Simulation summary

r2SCAN run on tetragonal niobium trialuminide (NbAl3) (I4/mmm, no. 139), Ti dissolved, Δμi ≤ 0 and vacancy E_f ≥ 0 as the only bounds on the rich limits, no limits from other compounds (remark: this method missed its lab check; this route is in doubt) finished: Q (V_Al mechanism, equilibrium, Nb-rich, from the most stable site) = 2.99 eV, activation energy for Al-vacancy-mediated diffusion at equilibrium under Al-rich conditions, referenced to the most stable site = 5.80 eV